Calculated properties

According to DFT-LDA, Se substituting for P in Al2AsP (P-4m2) (1 in 8) (remark: doubtful: it includes the strain energy of another functional's geometry) has a ΔE_sub of 0.55 eV. According to SevenNet-0 (machine-learned potential), ordered Sn0.5Si0.25Ge0.25O2 (C2) has a V/N of 17.6 Å3/atom. At the PBE+D3(BJ) level, a neutral aluminum antisite on the antimony site (AlSb) (site 6 of 6) in Al5GaSb6 (Pm) (24 atoms per supercell, pure elements as reference) (remark: doubtful: it includes the strain energy of another functional's geometry) shows a formation energy E_f of 2.42 eV. According to DFT-LDA, the (001) face of orthorhombic manganese monophosphide (Pnma) (thickness t = 11.7 Å) has a net spin moment of 0.79 μB/atom. According to GGA-PBE, the (0001) face of SnCu3 (P63/mmc) (thickness t = 4.3 Å) has an average DOS within approximately ±0.2 eV of the Fermi level of 0.426 states/eV per atom. According to r2SCAN+D3(BJ), a sheet of Ga4SeS3 (Cm) (1 layer) has a formation energy per atom of -0.73 eV per atom. According to GGA-PBEsol, the (010) face of Sc2InN3 (Immm) (thickness t = 6.8 Å) has an ionization energy of 4.09 eV. According to DFT-LDA, a sheet of ZrTe2 (P-3m1) (2 layers) has an E_vac − E_F of 5.16 eV.